Computed values

r²SCAN run on Ge3As4 in P-43m finished: isotropic average of the electronic dielectric tensor = 16.73
r2SCAN+rVV10 and r2SCAN run on GaInAg2Te2Se2 in C2, monoclinic finished: isotropic average of the electronic dielectric tensor = 8.92
r2SCAN+rVV10 and r2SCAN run on chalcopyrite GaSb0.5As0.5 finished: isotropic average of the electronic dielectric tensor = 13.50
r2SCAN+rVV10 and r2SCAN run on GeAs2Se4 in R-3m, rhombohedral finished: isotropic average of the electronic dielectric tensor = 32.58
r²SCAN run on In5AgS8 in F-43m, cubic finished: isotropic average of the electronic dielectric tensor = 7.06
r2SCAN+rVV10 and r2SCAN run on CdSb2 in I4_122, tetragonal finished: isotropic average of the electronic dielectric tensor = 18.42
r2SCAN+rVV10 and r2SCAN run on Ag2GeTe2S in Cmc2_1, orthorhombic finished: isotropic average of the electronic dielectric tensor = 11.96
r²SCAN run on HfS3 in P2_1/m, monoclinic finished: isotropic average of the electronic dielectric tensor = 6.80, mean static relative permittivity ε_s = 9.9, average polar phonon energy = 34 meV, mean phonon energy = 29 meV
r²SCAN run on 2H-MoTe2 finished: isotropic average of the electronic dielectric tensor = 15.50, mean static relative permittivity ε_s = 16.6, average polar phonon energy = 31 meV, mean phonon energy = 20 meV [expt.: electronic permittivity 8.4 (2H, along c, from reflectance at 1.6 um, at liquid-nitrogen temperature), static permittivity 22.3 (2H, in the basal plane, infrared reflectivity)]
r²SCAN run on PtErSb in F-43m, cubic finished: isotropic average of the electronic dielectric tensor = 18.35
r2SCAN+rVV10 and r2SCAN run on Sr2GeS4 in P2_1/m, monoclinic finished: isotropic average of the electronic dielectric tensor = 4.63
r²SCAN run on MgCd3Te4 in Amm2 finished: isotropic average of the electronic dielectric tensor = 6.70, mean static relative permittivity ε_s = 9.5, average polar phonon energy = 22 meV, mean phonon energy = 14 meV